Ga2Se5 [#5] by the study of doping limits (r2SCAN+rVV10, against HSE06's band edges) -> p-type Fermi level limit above E_v 0.08 eV
Mg4CaTe5 [#166] by the study of doping limits (r2SCAN+rVV10, against HSE06's band edges) -> p-type Fermi level limit above E_v -0.09 eV, CBM energy minus n-type Fermi-level pinning energy -0.57 eV